## interstitial N in the subsurface of ferromagnetic Ni(111), N coverage 4.2 atoms/nm² (2 per cell), most weakly bound atom at its most stable subsurface site within 2.15 Å of the surface, the rest staying adsorbed
BEEF-vdW on rescaled rev-vdW-DF2 geometries results
remark: the same calculation in rev-vdW-DF2 missed its lab check on pure metals
energy with respect to surface-adsorbed N: 0.61 eV

## interstitial N in the subsurface of ferromagnetic Co(0001), least strongly bound atom of the N adlayer (10.5 nm⁻², 5 per cell), lowest-energy site at a depth of 2.15 to 4.3 Å, other adatoms remaining on the surface
rev-vdW-DF2 results
remark: this method missed its lab check on pure metals
energy with respect to surface-adsorbed N: -0.26 eV